Calculated properties

formula, space group, system, method, remark, result
FGaH2O2, P2_12_12_1, -, vdW-DF3-opt2, -, atomic volume 8 Å3/atom
Hf7Nb2N9, I4mm, -, r²SCAN, -, density ρ 12.60 g/cm³; decomposition energy (negative if stable) 57 meV atom⁻¹; crystal binding energy relative to isolated atoms 7.36 eV/atom; DOS at the Fermi level 0.34 per eV per atom
La7O32SiTa7Th (111), P1, -, GGA-PBEsol, -, surface formation energy 1.0 J/m^2
Co4Fe5Si, R-3m, -, r²SCAN, -, shear modulus μ 122 GPa; Young's modulus (Y) 308 GPa
FeB4O7, Fdd2, interstitial Li, r2SCAN+U, -, binding energy (BE) of one additional Li atom -0.74 eV; voltage on addition of one Li atom -0.74 V; relaxation volume Ω_rel of an interstitial lithium atom 5.2 Å^3; change in total magnetic moment of the cell on adding one Li atom -1 Bohr magnetons
Cl4MgRb2, I4/mmm, -, r2SCAN+rVV10, -, net magnetic moment μ 0.0 Bohr magnetons per atom
Ir16O48Sr7Zn, P31m, -, r²SCAN, the magnetic order is undecided, net magnetic moment μ 0.0 Bohr magnetons per atom
Ge4Ir3Na4Ru, P-42m, -, r²SCAN, -, net magnetic moment μ 0.0 Bohr magnetons per atom
Pb3Zr5, P6_3/mcm, -, r2SCAN+rVV10, -, density ρ 9.58 g/cm³; crystal binding energy relative to isolated atoms 5.30 eV/atom; DOS at the Fermi level 0.544 per eV per atom
CuGeLiS4Zn, I-4, -, HSE, -, formation energy per atom -0.8 eV/atom
ordered In0.25Ga0.75Sb0.75As0.25 (230), Pmn2_1, -, r²SCAN, -, surface formation energy 0.5 J/m^2
N10Sc2Zr7, Cmcm, -, r²SCAN, -, atomic volume 12 Å3/atom
Zr4Ta2Pd16Ga7, P4/mmm, -, r²SCAN, -, shear modulus μ 61 GPa; Young's modulus (Y) 165 GPa
BiCsKS2, Pc, -, HSE, -, computed Eg 2.5 eV
AlO32W8Y7, Fmmm, -, r2SCAN+U, -, density ρ 7.20 g/cm³; decomposition energy (negative if stable) 85 meV atom⁻¹
As6Mg4NiRh6, Im-3m, -, r²SCAN, -, shear modulus μ 61 GPa; Young's modulus (Y) 158 GPa
Ba24Sb7(BO3)8F, Cm, -, HSEsol, -, density ρ 5.05 g/cm³
CsLuSi4Te10, I-4, -, HSE, -, computed Eg 2.4 eV
Li2BeB4C4, P21/m, -, r2SCAN+rVV10, -, net magnetic moment μ 0.0 Bohr magnetons per atom
delafossite AgInO2, R-3m, (01-12) surface, r²SCAN, -, non-dissociative H2 adsorption energy with the r2SCAN functional -0.09 eV
Ba3CdSi2, P2_1/c, -, HSE, -, computed Eg 0.8 eV
HgBe7Te8, Pm, interstitial H, "the study of a defect (r2SCAN, against HSE06's band edges)", -, "E_form (mid-gap Fermi level, growth conditions favoring the defect) 1.36 eV"
Co4GaY, Cmmm, -, r²SCAN, -, formation energy per atom -0.2 eV/atom
Ca3Ga2As2S2, R-3m, "neutral S vacancy, S-rich", r2SCANh, -, ΔEf 5.4 eV